Mg₂Pb₃Se₅ (I4/mmm), -0.8% uniaxial strain along [100] / PBE / volume 26.8 Å³/atom
MgMnZnN₃ (Cc), spins ferromagnetic / PBE / volume 11.8 Å³/atom
CSi₂ (Imma) / LDA / volume 11.9 Å³/atom
Sr₂ZrTiO₆ (I4/m) / r²SCAN / volume 13.0 Å³/atom